Simulation summary

(100) In5AsSb4 surface in I-4m2, tetragonal, 7.0 Å film | PBE | calculated band gap 0.3 eV
(010) CoNiGeSi surface in Pmc21, orthorhombic, 11.8 Å film | PBE | electron work function 4.3 eV
rock-salt ZnO in Fm-3m | GW (G₀W₀@PBE) | calculated band gap 2.0 eV [observed: ZnO (hexagonal): band gap 3.44 eV (direct, at low temperature)]
InGa3N4 in P3m1, neutral N vacancy (site 3 of 4), 32-atom cell | PBEsol (remark: doubtful) | total spin magnetic moment of the cell 0.235 Bohr magnetons | maximum atom-resolved spin moment 0.009 Bohr magnetons
GeSiO4 in P21/c, monoclinic | MACE-MPA-0 (machine-learned potential) | cell volume per atom 9 Å^3/atom
Mg5Se2Te3 in C2/m, monoclinic | HSE06 | calculated max. energy gap near E_F 1.129 eV | calculated E_LUMO − E_HOMO 1.129 eV
In2Al3As5 in R3m, rhombohedral | PBEsol | cell volume per atom 25 Å^3/atom
Al2InGaO6 in R3, rhombohedral | mBJ | electron band mass 0.39 m₀
TiWNi4 in C2/m, monoclinic | PBEsol | cell volume per atom 12 Å^3/atom
In2AlP2As in Imm2, orthorhombic | PET-OMat-S+D3(BJ) (machine-learned potential) | cell volume per atom 24 Å^3/atom
SnPtS4 in P2/m, monoclinic, sheet, 1 layer | r²SCAN+rVV10 | valence band maximum below the vacuum level 6.4 eV
(100) Si3C2Ge surface in Imm2, orthorhombic, 4.8 Å film | r²SCAN | calculated band gap 0.0 eV
CuCrBr4 in P2/m, monoclinic, sheet, 1 layer | PET-OMat-S (machine-learned potential) (remark: doubtful: it includes the strain energy of another functional's geometry) | formation enthalpy -0.7 eV atom⁻¹
Ti2Ni2GeSi in P21/m | r²SCAN | formation enthalpy -0.8 eV atom⁻¹
(110) InSn surface in P4/mmm, tetragonal, 9.4 Å film | r²SCAN | γ_surf 0.5 J/m²
(100) Mg3Zn2O5 surface in C2/m, monoclinic, 8.7 Å film | PBE | E_vac − E_CBM 4.0 eV
full-Heusler FeCo2In | PBEsol (remark: doubtful) | density of states within about 0.2 eV of the Fermi energy 0.330 states/eV per atom | spin polarisation near the Fermi level 26.45 %
NbWReS6 in Cm | MACE-MPA-0+D3(BJ) (machine-learned potential) | Voigt–Reuss–Hill shear modulus 30.44 GPa | Young's modulus E in the Hill approximation 77.77 GPa | Hill-averaged Poisson ratio 0.277
RuNbO4 in F222, orthorhombic | PBEsol | cell volume per atom 12 Å^3/atom
(010) FeCoNi surface in Imm2, orthorhombic, 8.7 Å film | PW91 | electron work function 4.4 eV
Pb2SSe in C2/m | LDA | minimum nearest-neighbour distance 2.931 Å
Hg2STe in R3m | PBEsol | lattice parameter along the a axis 4.383 Å | unit-cell edge length c 21.58 Å
PbSnZnSe3 in P3m1, trigonal, neutral zinc-site vacancy (V_Zn), 24-atom cell | rev-vdW-DF2 | density of states within about 0.4 eV of the Fermi energy 0.215 states/eV per atom
(100) beta-GaAlO3 surface, 17.7 Å film | PBEsol | E_vac − E_CBM 3.9 eV
(010) PdNiSi2 surface in Pmc21, orthorhombic, 5.9 Å film | LDA | density of states within about 0.2 eV of the Fermi energy 0.572 states/eV per atom
GaAl2 in C2/m, monoclinic | rSCAN | density of states within about 0.2 eV of the Fermi energy 0.365 states/eV per atom
(0001) VGe2 surface in P6222, hexagonal, 10.9 Å film | LDA | net spin moment 0.2 μB/atom
In2PSb in R3m, rhombohedral, neutral antimony-site vacancy (V_Sb) (site 1 of 2), 32-atom cell | PBEsol (remark: doubtful: the moment doesn't fit the electron count, so bands are partly filled on this k-mesh) | total spin magnetic moment of the cell 0.527 Bohr magnetons | maximum atom-resolved spin moment 0.047 Bohr magnetons
WMoSe4 in Pmmn, orthorhombic | PBE+D3(BJ) | cell volume per atom 20 Å^3/atom
χ-WCo3, neutral interstitial boron (B_i), 24-atom cell | r²SCAN | density of states within about 0.4 eV of the Fermi energy 0.644 states/eV per atom | spin polarisation near the Fermi level 2.51 % | total spin magnetic moment of the cell 9.029 Bohr magnetons | maximum atom-resolved spin moment 0.708 Bohr magnetons
tetragonal WSi2 in I4/mmm, neutral Si-on-W antisite, 27-atom cell, W-rich | PET-OMat-S (machine-learned potential) | defect formation enthalpy ΔH_f 4.8 eV
(010) SnGeSeTe surface in R3m, rhombohedral, 8.4 Å film | MACE-MPA-0 (machine-learned potential) | γ_surf 0.2 J/m²